Simulation summary

Cu(111) (clean surface), reaction HfCp(NMe2)3 → C11H22HfN3* + H* (by C-H scission; HfCp(NMe2)3 = (cyclopentadienyl)tris(dimethylamido)hafnium) at a full inhibitor layer of acetic acid (bound by AcOH → C2H3O2* + ½ H2; 6.7 per nm²), 1.48 nm² supercell
functional: rev-vdW-DF2//r2SCAN+rVV10
remark: not checked against measurements; the inhibitors move aside, over an unknown barrier
ΔE‡ relative to the separated reactants: 1.98 eV
surface reaction barrier starting from the adsorbed state: 2.48 eV
ΔE_TS, inhibited minus uninhibited surface, each at its best site: 2.32 eV

unsupported 5-cation-layer (111) slab cleaved from ferroelectric o-Hf0.5Zr0.5O2 (Pca21), P along c, Hf and Zr ordered on alternate planes, F substituted for 2 O per 45 Å² on each face, 2 F per O removed
functional: r2SCAN on r2SCAN+rVV10 geometries
remark: not checked against measurements; includes the effect of the field from its faces' net charge
area-normalized excess energy ΔE/2A (average of both faces, relative to the crystal and free HF and H2O at 0 K): -0.096 J/m2
E − E_ref (ref.: bulk monoclinic P21/c with isolated HF and H2O at 0 K): 27.6 meV per cation
ΔE_rxn per O exchanged for 2 F (clean-slab reference, HF consumed, H2O formed, negative if favored): -2.138 eV